First-principles data

* ZnHgTe2(11-20) surface in No. 160, slab thickness = 8.9 Å: DFT (PBEsol) ionization energy 5.09 eV
* magnesium titanate (MgTiO3) in No. 12, neutral O monovacancy (5-fold site), 30-atom supercell, elemental reference states: RPBE defect formation energy 5.87 eV
* Ge2Sb4SeTe7 in No. 8: r²SCAN+rVV10 computed smallest direct gap 0.290 eV
* AlGaInAs3 in No. 156, Si atom occupying an As lattice site (next to 1 Ga and 3 In), 1/12 substitution: DFT (PBEsol) lattice constant a 4.092 Å, lattice constant c 10.14 Å, mean distance from the doped site to its 4 nearest neighbours 2.498 Å, change in volume per atom -0.465 %